Calculated properties

When Ba-doped monoclinic Hf₀.₂₅Zr₀.₇₅O₂ (P21/c) with Ba on 3.12% of cation sites and charge-compensating vacancies on 1.56% of O sites (0 GPa, Zr₂₄Hf₇BaO₆₃ quasirandom supercell, single configuration) is calculated with r2SCAN+rVV10, the average effective coordination number of Ba is 5.8, the mean bond distance of Ba to its bonded neighbours is 2.552 Å, the average effective coordination number of Zr is 6.6, the mean bond distance of Zr to its bonded neighbours is 2.139 Å, the average effective coordination number of Hf is 6.7 and the mean bond distance of Hf to its bonded neighbours is 2.130 Å.
We ran r2SCAN+rVV10 on monoclinic (P21/c) HfO2 with Ba on 6.25% of the cation sites and compensating vacancies on 3.12% of the O sites (clamped to the polar phase's (111) plane at +2% biaxial strain, in its own lowest orientation, one quasi-random Hf30Ba2O62 cell) (remark: the monoclinic phase is strongly distorted) and found that its average effective coordination number of Ba is 7.0, its mean bond distance of Ba to its bonded neighbours is 2.669 Å, its average effective coordination number of Hf is 5.9, its mean bond distance of Hf to its bonded neighbours is 2.106 Å, its average effective coordination number of O is 3.0 and its mean bond distance of O to its bonded neighbours is 2.109 Å.